Calculated properties

1. Ru (space group P63/mmc), cleavage through a sheet of Ta on Ru sites in the (0001) plane, 5.26 Ta per nm² or 1 per 3 primitive cells of the plane, neutral cell, cut between atomic planes 2.13 Å apart: PBEsol on rescaled r²SCAN geometries (remark: not checked against measurements) change in the rigid work of separation per Ta atom (from the pure crystal's) -0.27 eV, peak traction (in rigid separation, estimated at r2SCAN's peak opening) 40.2 GPa, relative change in the peak traction (from the pure crystal's, estimated at r2SCAN's peak opening) -4.4 %